Calculated properties

La3SrKTe10 (I4mm) / DFT-r2SCAN / localized surface plasmon resonance quality factor −ε_1/ε_2 at 1064 nm 3.26 / difference in reflectivity between polarization directions at a wavelength of 1064 nm 68 points